Computed values

Within linear response in PBEsol, TiSeS in P-3m1 is found to have an EPC constant λ of 0.46.